DFT results

At the spin-polarised G0W0@r2SCAN level, FeZrSbO6 in P42nm shows a margin from the conduction edge up to the lowest empty d level by G0W0 from r2SCAN of 0.00 eV.